magnesium zinc oxide (Mg4Zn3O7) (I4/mmm), -1.5% isotropic strain within the (001) plane
functional: DFT-PBEsol
lowest optical phonon at the zone centre (negative if imaginary): 93.08 cm⁻¹
mean lattice thermal conductivity at 300 K: 12.43 W/(m K)
lattice thermal conductivity across the c axis at 300 K: 15.23 W/(m K)
mean lattice thermal conductivity at 300 K with a single isotope of each element: 12.84 W/(m K)

barium iron bismuth oxide (Ba3FeBi2O9) (P-3m1)
functional: DFT-PBEsol
remark: doubtful: two programs disagree under PBEsol
lowest optical phonon at the zone centre (negative if imaginary): 32.33 cm⁻¹

Ag2CdSnSTe3 (Cm), -1% uniaxial strain along [010]
functional: DFT-PBEsol
lowest optical phonon at the zone centre (negative if imaginary): 28.22 cm⁻¹

GeS2 (I-42d), +2.4% isotropic strain within the (110) plane
functional: DFT-PBEsol
lowest optical phonon at the zone centre (negative if imaginary): 82.70 cm⁻¹

W-Co compound W2Co (Cmmm)
functional: DFT-HSE06
lowest optical phonon at the zone centre (negative if imaginary): 96.80 cm⁻¹

GeSi5 (Imm2), ε_[010] = -0.75%, uniaxial
functional: DFT-PBEsol
lowest optical phonon at the zone centre (negative if imaginary): 110.5 cm⁻¹

vacancy-ordered double perovskite Cs2HfI6
functional: DFT-PBEsol
lowest optical phonon at the zone centre (negative if imaginary): 14.81 cm⁻¹

BAl3SbAs3 (P3m1)
functional: DFT-r2SCAN
lowest optical phonon at the zone centre (negative if imaginary): 51.32 cm⁻¹

Ca2AgCuAs2 (P-6m2), on the lattice of Sr2AgCuAs2
functional: SevenNet-0 (machine-learned potential)
lowest optical phonon at the zone centre (negative if imaginary): 28.49 cm⁻¹

L10 AuCu (P4/mmm), +2% uniaxial strain along [100]
functional: DFT-r2SCAN
lowest optical phonon at the zone centre (negative if imaginary): 138.6 cm⁻¹

copper indium tin oxide (CuInSn2O6) (R3)
functional: DFT-PBEsol
lowest optical phonon at the zone centre (negative if imaginary): 86.80 cm⁻¹

CsSiS3 (P-1)
functional: DFT-r2SCAN
lowest optical phonon at the zone centre (negative if imaginary): 52.37 cm⁻¹
mean electronic relative permittivity: 4.241
long-wavelength refractive index (mean over directions): 2.059